monoclinic O2Zr, complex formed by a strontium dopant on a zirconium site and an oxygen vacancy defect (Sr(Zr)–Vac(O)), charge +1, spin 1/2, on the O site with 3 Zr at a mean 2.09 Å, about C1 symmetry, nucleus: Zr with 7 O at 2.03 to 2.26 Å, 2.17 Å from the atom with the most spin; DD-PBE0 on HSE06 geometries (remark: this charge is never the stable one; the isotropic part is numerically unsure by about 3 MHz; the isotropic part lacks core polarization); isotropic component of the ⁹¹Zr hyperfine tensor -1.72 MHz